| Compound | Method | Result |
|---|---|---|
| P-3m1 Ag2F(10-10) on Pnma Sb2Se3(100) | r2SCAN+rVV10 | shortest distance across 2.35 Å; interface dipole 0.59 eV |
| P4/mmm MnPt (001)/Im-3m Fe (100) | r2SCAN+rVV10 | shortest distance across 2.58 Å |
| Fm-3m YSb (100)/P-3m1 Hf<sub>2</sub>N<sub>2</sub>S (0001) | r2SCAN+rVV10 | shortest distance across 2.43 Å; interface dipole -0.29 eV |
| Ibam Ti<sub>6</sub>Ge<sub>5</sub> (010)/Ia-3 Gd<sub>2</sub>O<sub>3</sub> (110) | r2SCAN+rVV10 | shortest distance across 1.86 Å; interface dipole 2.33 eV |
| C2/m TiO (20-1)/F-43m AlSb (100) | r2SCAN+rVV10 | shortest distance across 2.66 Å; interface dipole -1.55 eV |
| P-62m Pd<sub>2</sub>Si (0001)/Cmc2<sub>1</sub> Rb<sub>2</sub>S<sub>3</sub> (110) | r2SCAN+rVV10 | shortest distance across 2.21 Å; interface dipole 1.78 eV |
| P6<sub>3</sub>/mmc Ta<sub>4</sub>AlC<sub>3</sub> (0001)/P2<sub>1</sub>/c La<sub>2</sub>SiO<sub>5</sub> (010) | r2SCAN+rVV10 | shortest distance across 1.80 Å; interface dipole 1.56 eV |
| I4/mmm WSi2(101) on I4/mmm Ba2ZrO4(001) | r2SCAN+rVV10 | shortest distance across 1.78 Å; interface dipole 4.26 eV |
| P6/mmm La<sub>10</sub>Si<sub>8</sub>O<sub>3</sub> (10-10)/C2/m ZnV<sub>2</sub>O<sub>6</sub> (10-1) | r2SCAN+rVV10 | shortest distance across 2.28 Å; interface dipole -2.76 eV |
| P6/mmm YSi2(11-20) on Ibam Ba2ZnAs2(010) | r2SCAN+rVV10 | shortest distance across 2.51 Å; interface dipole 1.45 eV |
| C2/m TaSb2(10-1) on Pnnm RuAs2(010) | r2SCAN+rVV10 | shortest distance across 2.57 Å; interface dipole -0.02 eV |
| Pm-3m NdZn(110) on R-3m BaSiF6(11-20) | r2SCAN+rVV10 | shortest distance across 2.56 Å; interface dipole 0.72 eV |